DFT results

According to DFT (r2SCAN), GeTaCSn (space group R3m) (remark: doubtful: it includes the strain energy of another functional's geometry) has a formation energy per atom of 0.41 eV atom⁻¹. According to DFT (r2SCAN), TaMoN (space group P4/nmm) (remark: doubtful: it includes the strain energy of another functional's geometry) has a formation energy per atom of -0.89 eV atom⁻¹. At the DFT (r2SCAN) level, TiV2NbO8 (space group Cmmm) shows a formation energy per atom of -2.88 eV atom⁻¹. At the PBE+U level, CaMgFe4O8 (space group Pmn2_1) shows a formation energy per atom of -2.08 eV atom⁻¹. According to DFT (PBE), Ba3Ga3Si2TaO14 (space group P321) (remark: doubtful: it includes the strain energy of another functional's geometry) has a formation energy per atom of -2.66 eV atom⁻¹. At the DFT (PBEsol) level, ScAl5N6 (space group R3) shows a formation energy per atom of -1.46 eV atom⁻¹. At the DFT (r2SCAN) level, In5GaP6 (space group P-4m2) shows a formation energy per atom of -0.38 eV atom⁻¹. At the MACE-MPA-0 (machine-learned potential) level, Ca3Ag3SbPAs (space group P-6) shows a formation energy per atom of -0.72 eV atom⁻¹. At the SevenNet-l3i5 (machine-learned potential) level, Pb2ZrHfO6 (space group Pmm2) shows a formation energy per atom of -2.49 eV atom⁻¹. According to revPBE+D3(BJ), AuBiS2 (space group P3m1) has a formation energy per atom of 0.01 eV atom⁻¹. According to DFT (PBEsol), PbAl2SnO6 (space group R32) (remark: doubtful: it includes the strain energy of another functional's geometry) has a formation energy per atom of -2.11 eV atom⁻¹. At the PBE+U level, Rb2FeGe2O6 (space group C2221) shows a formation energy per atom of -2.05 eV atom⁻¹. At the DFT-LDA level, SnZnO2 (space group P4mm) shows a formation energy per atom of -1.40 eV atom⁻¹. At the BLYP level, TaTiSi2 (space group Cmmm) shows a formation energy per atom of -0.16 eV atom⁻¹. According to DFT (PBE), Sr2NbPbO6 (space group P4/mmm) has a formation energy per atom of -2.24 eV atom⁻¹. According to DFT (PBEsol), Sn4Ge3C (space group Pm) has a formation energy per atom of 0.40 eV atom⁻¹.